{"compound": "BaEuI2F2", "space_group": "P4mm", "method": "r²SCAN+SOC", "magnetocrystalline anisotropy energy per unit volume [MJ/m³]": 0.027, "E_MAE [meV per magnetic atom]": 0.027}
{"compound": "AlCo3Sc2", "space_group": "R-3m", "method": "r²SCAN+SOC", "orbital moment μL of Sc for spins parallel to the a axis [Bohr magnetons]": -0.006}
{"compound": "SrSc(PO4)2", "space_group": "C2/m", "method": "r2SCAN meta-GGA", "spin-wave stiffness constant D [meV Å²]": 337, "micromagnetic exchange stiffness [pJ/m]": 0.81}
{"compound": "Ga2Pt2NiMnTi2", "space_group": "P-4m2", "method": "r2SCAN meta-GGA", "Ti quadrupolar asymmetry parameter ηQ": 0.14, "Mn quadrupolar asymmetry parameter ηQ": 0.22}
{"compound": "Zn4Cu4Pt", "space_group": "I4/mmm", "method": "r2SCAN meta-GGA", "platinum electric field gradient (Vzz) [×10²¹ V/m²]": 9.86, "Pt quadrupolar asymmetry parameter ηQ": 0.00}
{"compound": "I4_1md TaP(001)/Pnma Ca2SiO4(100) stack", "method": "r²SCAN+rVV10", "shortest distance across the interface [Å]": 3.03, "interfacial dipole energy [eV]": 0.72}
{"compound": "LaCmV2O8", "space_group": "I-4m2", "method": "r²SCAN+SOC", "magnetocrystalline anisotropy energy per unit volume [MJ/m³]": 1.17, "E_MAE [meV per magnetic atom]": 1.3}
{"compound": "LaSbO4", "space_group": "P2_1/c", "system": "electrons as charge carriers", "method": "r²SCAN+SOC", "S at carrier concentration 1e+21 cm⁻³ and T = 600 K [μV/K]": -34}